Calculated properties

Crystal & Case & Theory & Remark & Result \\
\hline
gaseous MnCpF & name: (cyclopentadienyl)fluoromanganese & CCSD(T)//ωB97X-D3(BJ) & not checked against measurements; spin-contaminated & adiabatic ionization energy 8.32 eV; vertical electron affinity 0.15 eV \\
gaseous Ti(CH2Ph)Cl2 & name: (benzyl)dichlorotitanium & ωB97M-V//ωB97X-D3(BJ) & not checked against measurements & adiabatic ionization energy (the cation is rearranged) 6.84 eV \\
gaseous InCl2(NiPr2) & name: dichloro(diisopropylamido)indium & r²SCAN-D4//ωB97X-D3(BJ) & not checked against measurements; the ion is at best metastable & adiabatic ionization energy 7.34 eV \\